{"formula": "Cr4Ni3PdAs4", "sg": "Pm", "xc": "r²SCAN", "formation energy [eV/atom]": -0.3}
{"formula": "Cu2B2S3", "sg": "C2/m", "xc": "PBE", "formation energy [eV/atom]": -0.2}
{"formula": "Li3Ni2Mn3O8", "sg": "C2/m", "xc": "r²SCAN+rVV10", "magnetization M [μ_B/atom]": 0.0}
{"formula": "BaV6O12", "sg": "I4/m", "xc": "r²SCAN+U", "volume [Å^3/atom]": 12}